Simulation summary

crystal  symmetry  system  method  remark  highest-frequency Γ mode without LO–TO splitting [1/cm]
FeMoCr2  No. 225  on the lattice of V2MoFe  MACE-MPA-0 (machine-learned potential)  without LO-TO splitting  213
damiaoite (In2Pt)  -  -  PET-MAD-S 1.6 (machine-learned potential)  without LO-TO splitting  132